Simulation summary

We ran transition-state theory on r²SCAN+rVV10 on the reaction O-H* + Ru(EtCp)2 → O-Ru(EtCp)* + EtCpH (Ru(EtCp)2 = bis(ethylcyclopentadienyl)ruthenium) at a full inhibitor layer of (dimethylamino)trimethylsilane (bound by SiMe3(NMe2) + H* → SiC3H9* + C2H7N; 2.8 per nm²) on amorphous SiO2 surface bearing 4.1 OH groups per nm² (1.45 nm² slab cell, gas phase at 10 Pa) (remark: not checked against measurements; a higher saddle may lie on the way; an unconfirmed saddle; one patch of a glass that a learned potential made; the slab has a lower form; with estimated vibrations) and found that its Arrhenius parameter E_a for the rate constant from the adsorbed state at 250 °C is 4.12 eV, its log₁₀ of the Arrhenius prefactor for the surface reaction starting from the adsorbed state, in s⁻¹, at 250 °C is 11.1, its base-10 logarithm of the unimolecular rate constant from the adsorbed state in s⁻¹ at 250 °C is -28.6, its log10(k_rev/s⁻¹) at 250 °C is 5.5 and its log10 of the reaction probability per surface collision at 250 °C is -41.7.
We ran transition-state theory on r²SCAN+rVV10 on the reaction Cu(hfac)2 → Cu(hfac)* + hfac* (Cu(hfac)2 = bis(hexafluoroacetylacetonato)copper) on bare copper(111) (1.48 nm² slab cell, gas phase at 10 Pa) (remark: this method missed its lab check on sticking probabilities; a lower, reacted state exists; the adsorbed molecule has a nearly broken bond) and found that its Arrhenius parameter E_a for the rate constant from the adsorbed state at 250 °C is 0.06 eV, its log₁₀ of the Arrhenius prefactor for the surface reaction starting from the adsorbed state, in s⁻¹, at 250 °C is 11.8, its base-10 logarithm of the unimolecular rate constant from the adsorbed state in s⁻¹ at 250 °C is 11.2 and its log10 of the forward turnover frequency in s⁻¹ at 250 °C, neglecting the reverse reaction is 4.0.
When the reaction N-H* + MoCl5 → N-MoCl4* + HCl at a full inhibitor layer of acetylacetone (enol) (bound by Hacac + NH2* → C5H7O2* + NH3; 3.4 per nm²), less one molecule per cell, on amorphous Si3N4 with surface densities of 4.3 NH2 and 4.3 NH per nm² (1.16 nm² slab cell, gas phase at 10 Pa) is calculated with transition-state theory on r²SCAN+rVV10 (remark: not checked against measurements; from a constrained structure, not a true saddle; its edge-sharing tetrahedra may be unusually reactive; one patch of a glass that a learned potential made; the slab has a lower form; the true top may be higher; with estimated vibrations), the Arrhenius parameter E_a for the rate constant from the adsorbed state at 400 °C is 1.68 eV, the log₁₀ of the Arrhenius prefactor for the surface reaction starting from the adsorbed state, in s⁻¹, at 400 °C is 13.2, the base-10 logarithm of the unimolecular rate constant from the adsorbed state in s⁻¹ at 400 °C is 0.7 and the log10 of the reaction probability per surface collision at 400 °C is -7.4.
When the reaction O-H* + Ru(EtCp)2 → O-Ru(EtCp)* + EtCpH (Ru(EtCp)2 = bis(ethylcyclopentadienyl)ruthenium) at a full inhibitor layer of 3-hexyne (bound by hexyne + H* → C6H11*; 2.5 per nm²) on amorphous HfO2 surface bearing 6.7 OH groups per nm² (1.19 nm² slab cell, gas phase at 10 Pa) is calculated with transition-state theory on rev-vdW-DF2//r²SCAN+rVV10 (remark: not checked against measurements; from a constrained structure, not a true saddle; one patch of a glass that a learned potential made; with estimated vibrations), the Arrhenius parameter E_a for the rate constant from the adsorbed state at 250 °C is 2.68 eV, the base-10 logarithm of the unimolecular rate constant from the adsorbed state in s⁻¹ at 250 °C is -13.4 and the log10 of the reaction probability per surface collision at 250 °C is -26.3.
We ran transition-state theory on r²SCAN+rVV10 on the reaction Hthd → thd* + H* (by O-H scission; Hthd = 2,2,6,6-tetramethyl-3,5-heptanedione (enol)) on bare molybdenum(110) (1.54 nm² slab cell, gas phase at 10 Pa) (remark: this method missed its lab check on sticking probabilities) and found that its Arrhenius parameter E_a for the rate constant from the adsorbed state at 250 °C is 0.45 eV, its log₁₀ of the Arrhenius prefactor for the surface reaction starting from the adsorbed state, in s⁻¹, at 250 °C is 13.2, its base-10 logarithm of the unimolecular rate constant from the adsorbed state in s⁻¹ at 250 °C is 8.9, its log10(k_rev/s⁻¹) at 250 °C is -6.2 and its log10 of the reaction probability per surface collision at 250 °C is 0.0.
We ran transition-state theory on optB88-vdW//r²SCAN+rVV10 on the reaction MoOF4 → MoOF3* + F* at a full inhibitor layer of aniline (bound by aniline → C6H6N* + ½ H2; 4.5 per nm²) on clean (100) surface of TiN (1.78 nm² slab cell, gas phase at 10 Pa) (remark: not checked against measurements; from a constrained structure, not a true saddle; the adsorbed precursor is ionized, so this holds only at about one per cell; the inhibitors move aside, over an unknown barrier; the top may be a constrained point on the way into the layer; with estimated vibrations) and found that its Arrhenius parameter E_a for the rate constant from the adsorbed state at 400 °C is 1.34 eV and its base-10 logarithm of the unimolecular rate constant from the adsorbed state in s⁻¹ at 400 °C is 2.1.
We ran transition-state theory on rev-vdW-DF2//r²SCAN+rVV10 on the reaction C6H17N2Si* + H2O → SiMe2(NMe2)2 + OH* at a full inhibitor layer of bis(dimethylamino)dimethylsilane (bound by SiMe2(NMe2)2 → SiC6H17N2* + ½ H2; 0.7 per nm²) on bare Co(0001) (1.47 nm² cell, gas at 10 Pa) (remark: r2SCAN+rVV10 missed its lab check on layers' densities and losses) and found that its Arrhenius parameter E_a for the rate constant from the adsorbed state at 250 °C is 0.92 eV, its base-10 logarithm of the unimolecular rate constant from the adsorbed state in s⁻¹ at 250 °C is 2.5, its log10(k_rev/s⁻¹) at 250 °C is -0.5, its −k_B d ln k_des/d(1/T) of the gaseous product at 250 °C is 1.03 eV, its base-10 logarithm of the product desorption rate constant in s⁻¹ at 250 °C is 10.5 and its log10 of the reaction probability per surface collision at 250 °C is -9.7.
When the reaction MoCl5 → MoCl4* + Cl* at a full inhibitor layer of 1-hexene (bound by BuCHCH2 → C6H11* + ½ H2; 3.4 per nm²) on bare tungsten(110) (1.48 nm² slab cell, gas phase at 10 Pa) is calculated with transition-state theory on r²SCAN+rVV10 (remark: not checked against measurements; from a constrained structure, not a true saddle; the adsorbed precursor is ionized, so this holds only at about one per cell; the inhibitors move aside, over an unknown barrier; the rate leaves out the wait in a deeper state, so may be far too fast; the top may be a constrained point on the way into the layer; with estimated vibrations), the Arrhenius parameter E_a for the rate constant from the adsorbed state at 400 °C is 0.76 eV, the log₁₀ of the Arrhenius prefactor for the surface reaction starting from the adsorbed state, in s⁻¹, at 400 °C is 12.2 and the base-10 logarithm of the unimolecular rate constant from the adsorbed state in s⁻¹ at 400 °C is 6.4.
We ran transition-state theory on rev-vdW-DF2//r²SCAN+rVV10 on the reaction HfCl4 → HfCl4* (between the inhibitors) at a full inhibitor layer of butanal (bound by butanal → C4H7O* + ½ H2; 3.8 per nm²) on bare Ru(0001) (1.57 nm² cell, gas at 10 Pa) (remark: not checked against measurements; from a constrained structure, not a true saddle; the inhibitors move aside, over an unknown barrier; the top may be a constrained point on the way into the layer; with estimated vibrations) and found that its Arrhenius parameter E_a for the rate constant from the adsorbed state at 250 °C is 0.20 eV, its base-10 logarithm of the unimolecular rate constant from the adsorbed state in s⁻¹ at 250 °C is 10.1, its log10(k_rev/s⁻¹) at 250 °C is -6.7 and its log10 of the reaction probability per surface collision at 250 °C is -3.4.
When the reaction O-H* + MoCl5 → O-MoCl4* + HCl at a full inhibitor layer of dichlorodimethylsilane (bound by SiMe2Cl2 + H* → SiC2H6Cl* + HCl; 3.6 per nm²), less one molecule per cell, on amorphous Al2O3 surface bearing 7.2 OH groups per nm² (1.11 nm² slab cell, gas phase at 10 Pa) is calculated with transition-state theory on HSE06-D3(BJ)//r²SCAN+rVV10 (remark: not checked against measurements; one patch of a glass that a learned potential made; the slab has a lower form; with estimated vibrations), the Arrhenius parameter E_a for the rate constant from the adsorbed state at 400 °C is 1.10 eV, the base-10 logarithm of the unimolecular rate constant from the adsorbed state in s⁻¹ at 400 °C is 3.5, the log10(k_rev/s⁻¹) at 400 °C is 10.0 and the log10 of the reaction probability per surface collision at 400 °C is -7.7.
When the reaction Si-H* + GeH4 → Si-GeH3* + H2 on (110)-oriented silicon terminated with one hydrogen per topmost surface atom (1.25 nm² slab cell, gas phase at 10 Pa) is calculated with transition-state theory on HSE06-D3(BJ)//r²SCAN+rVV10 (remark: r2SCAN+rVV10 missed its lab check on sticking probabilities), the Arrhenius parameter E_a for the rate constant from the adsorbed state at 250 °C is 2.33 eV, the base-10 logarithm of the unimolecular rate constant from the adsorbed state in s⁻¹ at 250 °C is -10.7 and the log10 of the reaction probability per surface collision at 250 °C is -23.2.
We ran transition-state theory on ωB97M-V//r²SCAN+rVV10 on the reaction OH* + Hacac → acac* + H2O (Hacac = acetylacetone (enol)) on amorphous Ta2O5 with 4.7 OH per nm² (1.27 nm² cell, gas at 10 Pa) (remark: r2SCAN+rVV10 missed its lab check on sticking probabilities; one patch of a glass that a learned potential made; the slab has a lower form) and found that its Arrhenius parameter E_a for the rate constant from the adsorbed state at 250 °C is 0.34 eV, its base-10 logarithm of the unimolecular rate constant from the adsorbed state in s⁻¹ at 250 °C is 9.5, its log10(k_rev/s⁻¹) at 250 °C is 12.4 and its log10 of the reaction probability per surface collision at 250 °C is 0.0.
We ran transition-state theory on r²SCAN+rVV10 on the reaction Ge-H* + SnCl4 → Ge-Cl* + SnHCl3 on Ge(100)-2×1:H, with a single H on every dimer atom (1.28 nm² slab cell, gas phase at 10 Pa) (remark: this method missed its lab check on sticking probabilities) and found that its Arrhenius parameter E_a for the rate constant from the adsorbed state at 250 °C is 0.85 eV, its log₁₀ of the Arrhenius prefactor for the surface reaction starting from the adsorbed state, in s⁻¹, at 250 °C is 12.3, its base-10 logarithm of the unimolecular rate constant from the adsorbed state in s⁻¹ at 250 °C is 4.1, its log10(k_rev/s⁻¹) at 250 °C is 4.4 and its log10 of the reaction probability per surface collision at 250 °C is -8.6.